Computed values

Task: estimate the r2SCAN+rVV10 result for the reaction La-O + HF → La-F + H-O of one molecule with one La-O bond in LaAlO$_3$ (amorphous) (at one 2.59 Å bond picked as typical, with the attacked La bonded to 7 O, and the leaving O to 1 Al and 3 La at angles of 92°, 99° and 102° to the bond) (remark: this method missed its lab check on reaction energies; a learned potential made the glass; other bonds change too; the search is unsure in glasses with a metal; the molecule falls apart with no barrier).
Answer: E(product) − E(empty glass) − E(free molecule) -0.67 eV

Q: What does r2SCAN+rVV10 give for the reaction Si-O + HF → Si-F + H-O of one molecule with one Si-O bond in amorphous carbon-doped silicon oxide (SiCOH) with a methyl/Si molar ratio of one third (represented by Si$_{30}$C$_{10}$O$_{55}$H$_{30}$) (mean over 3 typical bonds) (remark: this method missed its lab check on reaction energies; the glass is a bond-switching model)?
A: The E(product) − E(empty glass) − E(free molecule) is -0.06 eV.